(100)-oriented YNiZnSi$_{2}$ surface (I$\bar{4}$m2), 5.9 Å thick film | DFT (LDA) (remark: doubtful: it includes the strain energy of another functional's geometry) | γ$_{surf}$: 2.03 J/m²
(100)-oriented W$_{5}$Mo$_{4}$ surface (C2/m), 4.7 Å thick film | DFT-HSE06 (remark: doubtful: it includes the strain energy of another functional's geometry) | γ$_{surf}$: 4.26 J/m²
(001)-oriented Ba$_{2}$Se$_{3}$ surface (P$\bar{1}$), 6.5 Å thick film | DFT-HSE06 | γ$_{surf}$: 0.26 J/m²
(100)-oriented Re$_{3}$Ru surface (Imm2), 5.5 Å thick film | SevenNet-0 (machine-learned potential) | γ$_{surf}$: 2.78 J/m²
(110)-oriented Mg$_{3}$RhAg$_{2}$ surface (P4/mmm), 11.2 Å thick film | rVV10 (remark: doubtful: it includes the strain energy of another functional's geometry) | γ$_{surf}$: 1.21 J/m²
(110)-oriented chalcopyrite LiAlTe$_{2}$ surface, 15.7 Å thick film | LAK (remark: doubtful: it includes the strain energy of another functional's geometry) | γ$_{surf}$: 0.42 J/m²
(100)-oriented ordered Ga$_{0.4}$Al$_{0.6}$Sb surface (I$\bar{4}$m2), 8.7 Å thick film | PET-MAD-S 1.6 (machine-learned potential) | γ$_{surf}$: 0.63 J/m²
(100)-oriented HfCo$_{4}$Ge$_{6}$ surface (I$\bar{4}$2m), 9.2 Å thick film | PET-OMat-S (machine-learned potential) | γ$_{surf}$: 1.58 J/m²
(100)-oriented ordered Mg$_{0.5}$Zn$_{0.5}$O surface (Pmmn), 7.5 Å thick film | DFT-PBEsol | γ$_{surf}$: 1.97 J/m²
(001)-oriented Pt$_{3}$S$_{2}$Se$_{2}$Te$_{2}$ surface (C2/m), 17.4 Å thick film | DFT-HSE06 (remark: doubtful: it includes the strain energy of another functional's geometry) | γ$_{surf}$: 0.83 J/m²
(001)-oriented TiO$_{2}$ surface (Pnma), 18.1 Å thick film | WC (remark: doubtful: it includes the strain energy of another functional's geometry) | γ$_{surf}$: 0.81 J/m²; vs experiment: TiO2 (rutile, P42/mnm): mean surface energy 2.2 J/m² (anhydrous surface)
(100)-oriented Zr$_{2}$FeSi$_{2}$ surface (P4/mbm), 9.2 Å thick film | PET-OMat-S (machine-learned potential) | γ$_{surf}$: 2.10 J/m²
(010)-oriented IrF$_{4}$ surface (Fdd2), 14.3 Å thick film | PET-OMat-S (machine-learned potential) | γ$_{surf}$: 0.59 J/m²
(101)-oriented Hf$_{8}$Al surface (I4/mmm), 7.8 Å thick film | DFT-PBEsol | γ$_{surf}$: 2.12 J/m²
(11$\bar{2}$0)-oriented ordered HfSb$_{0.5}$As$_{0.25}$P$_{0.25}$ surface (P$\bar{3}$m1), 5.7 Å thick film | PET-OMAD-S (machine-learned potential) | γ$_{surf}$: 1.58 J/m²
(11$\bar{2}$0)-oriented CaLaNi$_{4}$Ge$_{2}$ surface (P$\bar{6}$m2), 4.1 Å thick film | PET-OMat-S (machine-learned potential) | γ$_{surf}$: 1.17 J/m²
Y2ScInN4 (Pmm2), (110) surface, 8.4 Å film | DFT-HSE06 | γ$_{surf}$: 2.22 J/m²
(11$\bar{2}$0)-oriented Zr$_{2}$TiVN$_{4}$ surface (R3m), 6.2 Å thick film | optPBE-vdW (remark: doubtful: it includes the strain energy of another functional's geometry) | γ$_{surf}$: 2.49 J/m²
(010)-oriented MoNiB$_{2}$ surface (P2$_{1}$/m), 6.0 Å thick film | DFT-HSE06 (remark: doubtful: it includes the strain energy of another functional's geometry) | γ$_{surf}$: 3.38 J/m²
(11$\bar{2}$0)-oriented CaLa$_{2}$P surface (R$\bar{3}$m), 8.0 Å thick film | HISS+SOC (remark: doubtful: it includes the strain energy of another functional's geometry) | γ$_{surf}$: 0.80 J/m²
(100)-oriented SrPt$_{2}$GaAl surface (I$\bar{4}$m2), 4.2 Å thick film | MACE-MPA-0 (machine-learned potential) | γ$_{surf}$: 0.96 J/m²
(10$\bar{1}$0)-oriented Ca$_{2}$Pd$_{6}$As$_{3}$ surface (P$\bar{6}$2m), 18.9 Å thick film | r²SCAN+SOC (remark: doubtful: it includes the strain energy of another functional's geometry) | γ$_{surf}$: 0.91 J/m²
CoPd3Ni4 (I4/mmm), (100) surface, 7.4 Å film | DFT-HSE06 (remark: doubtful: it includes the strain energy of another functional's geometry) | γ$_{surf}$: 1.31 J/m²
(11$\bar{2}$0)-oriented MnCoGe surface (P6$_{3}$/mmc), 8.0 Å thick film | PET-OMat-S (machine-learned potential) | γ$_{surf}$: 1.56 J/m²
(11$\bar{2}$0)-oriented CaPtGa surface (P$\bar{6}$m2), 4.3 Å thick film | DFT-HSE06 (remark: doubtful: it includes the strain energy of another functional's geometry) | γ$_{surf}$: 0.90 J/m²
(001)-oriented NiPt surface (I4$_{1}$/amd), 9.5 Å thick film | CHGNet 0.3.0 (machine-learned potential) | γ$_{surf}$: 1.43 J/m²
(010)-oriented In$_{2}$AlBSb$_{4}$ surface (Cm), 10.7 Å thick film | DFT-HSE06 (remark: doubtful: it includes the strain energy of another functional's geometry) | γ$_{surf}$: 0.32 J/m²
CaY2As2 (P4/mbm), (101) surface, 10.5 Å film | DFT-PBEsol | γ$_{surf}$: 1.35 J/m²
(11$\bar{2}$0)-oriented SrNiF$_{6}$ surface (R$\bar{3}$m), 7.1 Å thick film | DFT-PBEsol | γ$_{surf}$: 0.18 J/m²
MnFe3 (I4/mmm), (100) surface, 5.1 Å film | DFT-r2SCAN (remark: doubtful: it includes the strain energy of another functional's geometry) | γ$_{surf}$: 1.17 J/m²
(11$\bar{2}$0)-oriented CsYMnBr$_{6}$ surface (P312), 7.0 Å thick film | r²SCAN+rVV10 | γ$_{surf}$: 0.17 J/m²
Ti3Sn (Cmcm), (110) surface, 5.0 Å film | DFT-HSE06 (remark: doubtful: it includes the strain energy of another functional's geometry) | γ$_{surf}$: 1.66 J/m²